First-principles data

Zr4BN3 (Pm-3m, cubic), dilute Sr dopant | r²SCAN | ΔH_sol(Sr) 1.74 eV | dissolution energy of strontium at saturation 1.74 eV | volume change per Sr solute atom 9.4 Å³
Co3Ir5 intermetallic (C2/c, monoclinic), dilute Sr dopant | r²SCAN | ΔH_sol(Sr) 2.91 eV | dissolution energy of strontium at saturation 4.05 eV | volume change per Sr solute atom 11.6 Å³
HfTiC (hafnium titanium carbide) (C2/m, monoclinic), dilute Sr dopant | r²SCAN | ΔH_sol(Sr) 3.37 eV | dissolution energy of strontium at saturation 3.37 eV | volume change per Sr solute atom 11.5 Å³
Sc2Hf3N4 (scandium hafnium nitride) (P-3m1, trigonal), dilute Sr dopant | r²SCAN | ΔH_sol(Sr) 2.97 eV | dissolution energy of strontium at saturation 2.97 eV | volume change per Sr solute atom 11.1 Å³
Zr3N (R-3c), dilute Sr solute | r²SCAN | ΔH_sol(Sr) 2.85 eV | dissolution energy of strontium at saturation 2.85 eV | volume change per Sr solute atom 9.2 Å³
Hf3Zr2N4 (hafnium zirconium nitride) (C2/m, monoclinic), dilute Sr dopant | r²SCAN | ΔH_sol(Sr) 2.44 eV | dissolution energy of strontium at saturation 2.44 eV | volume change per Sr solute atom 7.8 Å³
Fe3Ir4 intermetallic (I4/mmm, tetragonal), dilute Sr dopant | r²SCAN | ΔH_sol(Sr) 2.20 eV | dissolution energy of strontium at saturation 3.29 eV | volume change per Sr solute atom 13.4 Å³
Zr3Ru4Ga intermetallic (P4/mmm, tetragonal), dilute Sr dopant | r²SCAN | ΔH_sol(Sr) 2.13 eV | dissolution energy of strontium at saturation 2.24 eV | volume change per Sr solute atom 14.3 Å³